Computed values

| Formula | Space group | System | Theory | Remark | Result |
|---|---|---|---|---|---|
| VS2 | P-3m1, No. 164 | - | r2SCAN+rVV10 | - | average DOS within approximately ±0.2 eV of the Fermi level 0.735 states/eV per atom; average Fermi velocity 3.070 10⁵ m/s |
| CoPt2Ni | Cm, No. 8 | -1% uniaxial deformation along [100] | PBEsol | - | average DOS within approximately ±0.2 eV of the Fermi level 1.166 states/eV per atom; average Fermi velocity 2.859 10⁵ m/s; near-E_F spin polarization -55.06 %; maximum local spin moment 1.874 μB; E(ε) − E(0) 1.274 meV atom⁻¹; σ (uniaxial, tension positive) -3.035 GPa |
| WZrS3Se | P3m1 | at 6 GPa | MS2 | - | average DOS within approximately ±0.2 eV of the Fermi level 0.262 states/eV per atom |
| AuCu3In2 | P-6m2 | - | PBEsol | - | average DOS within approximately ±0.2 eV of the Fermi level 0.212 states/eV per atom |
| Bi | P63/mmc | - | r2SCAN+D3(BJ) | - | average DOS within approximately ±0.2 eV of the Fermi level 0.644 states/eV per atom; average Fermi velocity 11.43 10⁵ m/s |
| Nb2PAsS6 | Cm, No. 8 | - | PBE | - | average DOS within approximately ±0.2 eV of the Fermi level 0.400 states/eV per atom |
| NbMoN2 | P-3m1 | - | r2SCAN | - | average DOS within approximately ±0.2 eV of the Fermi level 0.389 states/eV per atom; average Fermi velocity 6.052 10⁵ m/s |
| Ti2GaAl | P4/mmm | +1.5% uniaxial strain along [110] | rVV10 | - | average DOS within approximately ±0.2 eV of the Fermi level 0.829 states/eV per atom; average Fermi velocity 3.473 10⁵ m/s |
| KTiPCl | R3m | - | PBE | doubtful | average DOS within approximately ±0.2 eV of the Fermi level 0.464 states/eV per atom; near-E_F spin polarization 91.53 % |
| CrMnPBi | P3m1, No. 156 | - | PBE | - | average DOS within approximately ±0.2 eV of the Fermi level 0.694 states/eV per atom; average Fermi velocity 2.967 10⁵ m/s; near-E_F spin polarization -5.29 %; maximum local spin moment 2.392 μB |
| PtPdSi2 | P21, No. 4 | - | LDA | - | average DOS within approximately ±0.2 eV of the Fermi level 0.257 states/eV per atom |
| cubic TiH2 | - | 4.5 GPa | rev-vdW-DF2 | - | average DOS within approximately ±0.2 eV of the Fermi level 0.564 states/eV per atom; average Fermi velocity 1.948 10⁵ m/s |
| NaSnP | P4/nmm | - | PBEsol | - | average DOS within approximately ±0.2 eV of the Fermi level 0.462 states/eV per atom; elastic modulus C11 29.87 GPa; elastic modulus C12 32.60 GPa; elastic modulus C13 34.55 GPa; elastic modulus C33 38.21 GPa; elastic modulus C44 3.54 GPa |
| TiNiCuAl | P4mm, No. 99 | (001)-plane biaxial strain: -1.2% | LDA | - | average DOS within approximately ±0.2 eV of the Fermi level 0.956 states/eV per atom; average Fermi velocity 3.320 10⁵ m/s; maximum local spin moment 0.000 μB |
| Zr2CSn MAX phase | - | (0001)-plane biaxial strain: -1.5% | r2SCAN | - | average DOS within approximately ±0.2 eV of the Fermi level 0.389 states/eV per atom; E(ε) − E(0) 6.263 meV atom⁻¹; avg. in-plane stress (+ = tension) -3.610 GPa |
| V6FeAu | Pm-3 | +3.6% shear strain between [110] and [001] | PBEsol | - | average DOS within approximately ±0.2 eV of the Fermi level 1.006 states/eV per atom; E(ε) − E(0) 4.341 meV atom⁻¹; shear stress 2.976 GPa |
| WNbO4 | Cmmm, No. 65 | cell parameters taken from WVO4 | PBE | - | average DOS within approximately ±0.2 eV of the Fermi level 0.503 states/eV per atom |
| Nb4Ag | I4/mmm, No. 139 | - | PBE | - | average DOS within approximately ±0.2 eV of the Fermi level 1.097 states/eV per atom |
| Ti2SiGe | Pmma, No. 51 | (100)-plane biaxial strain: +4.5% | r2SCAN | - | average DOS within approximately ±0.2 eV of the Fermi level 0.334 states/eV per atom |
| MnSnNAs | P3m1, No. 156 | cell parameters taken from MnSnNSb | RPBE | - | average DOS within approximately ±0.2 eV of the Fermi level 0.331 states/eV per atom; average Fermi velocity 3.184 10⁵ m/s; near-E_F spin polarization 13.70 %; maximum local spin moment 3.126 μB |
| HgI | P63mc, No. 186 | - | r2SCAN+D3(BJ) | doubtful | average DOS within approximately ±0.2 eV of the Fermi level 0.410 states/eV per atom; average Fermi velocity 3.392 10⁵ m/s |
| Ge2Sn | P3m1, No. 156 | - | WC | - | average DOS within approximately ±0.2 eV of the Fermi level 0.072 states/eV per atom |
| Ga | I-43d, No. 220 | (111)-plane biaxial strain: +1% | LAK | - | average DOS within approximately ±0.2 eV of the Fermi level 0.356 states/eV per atom |
| SbNiSe3 | C2/m | at 4.5 GPa | LDA | - | average DOS within approximately ±0.2 eV of the Fermi level 0.584 states/eV per atom |